Computed values

Calculations on Fm-3m Rb2PbCl6(111) on I4/mcm CsN3(101) with r2SCAN+rVV10 with HSE06 band edges yield a valence band offset Ev(Rb2PbCl6) − Ev(CsN3) of -1.62 eV and a conduction band offset Ec(Rb2PbCl6) − Ec(CsN3) of -4.75 eV.

Calculations on the InGaN2(100) [wurtzite (11-20)]/CuGaS2(101) heterojunction with r2SCAN+rVV10 with HSE06 band edges yield a valence band offset Ev(InGaN2) − Ev(CuGaS2) of 0.129 eV and a conduction band offset Ec(InGaN2) − Ec(CuGaS2) of -0.460 eV.

Calculations on the InSbS3(001)/SrTiN2(001) heterojunction with r2SCAN+rVV10 with HSE06 band edges yield a valence band offset Ev(InSbS3) − Ev(SrTiN2) of -1.91 eV and a conduction band offset Ec(InSbS3) − Ec(SrTiN2) of -1.67 eV.

Calculations on the KPrO2(0001)/SnO2(100) heterojunction with r2SCAN+rVV10 with HSE06 band edges (remark: 4f levels left out) yield a valence band offset Ev(KPrO2) − Ev(SnO2) of 2.77 eV and a conduction band offset Ec(KPrO2) − Ec(SnO2) of 4.94 eV.

Calculations on the Ba3P4(110)/As2Se3(010) heterojunction with r2SCAN+rVV10 with HSE06 band edges yield a valence band offset Ev(Ba3P4) − Ev(As2Se3) of 0.698 eV and a conduction band offset Ec(Ba3P4) − Ec(As2Se3) of -0.196 eV.

Calculations on the HfGeO4(001)/Ag2BaGeS4(001) heterojunction with r2SCAN+rVV10 with HSE06 band edges yield a valence band offset Ev(HfGeO4) − Ev(Ag2BaGeS4) of -3.34 eV and a conduction band offset Ec(HfGeO4) − Ec(Ag2BaGeS4) of 1.28 eV.

Calculations on the CaMg2As2(0001)/ferroelectric orthorhombic ZrO2(100) heterojunction with r2SCAN+rVV10 with HSE06 band edges yield a valence band offset Ev(CaMg2As2) − Ev(ZrO2) of 4.37 eV and a conduction band offset Ec(CaMg2As2) − Ec(ZrO2) of 0.713 eV.

With r2SCAN+rVV10 with HSE06 band edges, we obtain for the MgMoN2(10-10)/CuGaSe2(103) heterojunction, fit 2 a valence band offset Ev(MgMoN2) − Ev(CuGaSe2) of 0.704 eV and a conduction band offset Ec(MgMoN2) − Ec(CuGaSe2) of 0.619 eV.

With r2SCAN+rVV10 with HSE06 band edges, we obtain for the InGaN2(010) [wurtzite (10-10)]/HgCdO2(100) heterojunction, fit 2 a valence band offset Ev(InGaN2) − Ev(HgCdO2) of 0.330 eV and a conduction band offset Ec(InGaN2) − Ec(HgCdO2) of 0.0738 eV.

Calculations on the RbLuSe2(10-14)/tetragonal BaTiO3(210) heterojunction with r2SCAN+rVV10 with HSE06 band edges yield a valence band offset Ev(RbLuSe2) − Ev(BaTiO3) of 2.06 eV and a conduction band offset Ec(RbLuSe2) − Ec(BaTiO3) of 1.43 eV.

Calculations on the Sb2Te2Se(0001)/monoclinic BiVO4(010) heterojunction with r2SCAN+rVV10 with HSE06 band edges yield a valence band offset Ev(Sb2Te2Se) − Ev(BiVO4) of 2.75 eV and a conduction band offset Ec(Sb2Te2Se) − Ec(BiVO4) of -0.185 eV.

Calculations on the AgScO2(11-20)/tetragonal ZrO2(101) heterojunction with r2SCAN+rVV10 with HSE06 band edges yield a valence band offset Ev(AgScO2) − Ev(ZrO2) of 1.53 eV and a conduction band offset Ec(AgScO2) − Ec(ZrO2) of -0.637 eV.